{"formula": "OH-terminated α-cristobalite SiO2(101) with 4.9 single Si-OH groups per nm²", "case": "band of the Si-O stretch of OH bonded to Si (mixed with the motion of the slab's own bonds; one mode per cell) at the reacting site after the step O-HfCl3* + NH3 → O-HfCl2(NH2)* + HCl (earlier: HfCl4 binds at O-H and loses Cl as HCl), cell area 1.6 nm²", "xc": "rev-vdW-DF2", "remark": "not checked against measurements; the product may have lower forms", "IR intensity per cell with the field normal to the surface [km/mol]": 40}
{"formula": "alpha-aluminum(III) oxide", "sg": "R-3c", "case": "Nb_Al defect, charge +2, atom: O with 1 Nb at 1.89 Å and 3 Al at 1.90 to 2.08 Å, 1.9 Å from the defect", "xc": "PBEsol ΔSCF on r2SCAN geometries", "remark": "such values missed their lab check", "ΔEB(O 1s) relative to the perfect crystal [eV]": 1.42}
{"formula": "Ru(C2H5)(CO)(a) → Ru(C2H5)(a) + CO(a) on the ruthenium (10-11) surface", "xc": "harmonic transition-state theory on optB88-vdW//rev-vdW-DF2", "remark": "the same calculation in rev-vdW-DF2 missed its lab check on barriers", "log10 k_fwd (s⁻¹) at 200 °C": 13.0, "log10 k_fwd (s⁻¹) at 300 °C": 13.1, "log10 k_fwd (s⁻¹) at 400 °C": 13.1, "base-10 logarithm of the per-site reverse rate constant in s⁻¹ at 300 °C and unit coverages": 8.9}
{"formula": "Mo", "sg": "Im-3m", "case": "free-standing 0.46 nm thick (111) film, 5 atomic layers", "xc": "PBEsol on rescaled r2SCAN geometries", "density of states at the Fermi level [states/(eV atom)]": 0.719}